{"compound": "CdSO4·H2O", "space_group": "P21/c", "system": "N on O's site, site 4e at 0.28 0.1 0.23", "method": "r2SCAN with HSE06 band edges", "unpaired electrons (charge +1)": 0.00, "unpaired electrons (charge 0)": 1, "unpaired electrons (charge -1)": 0.00}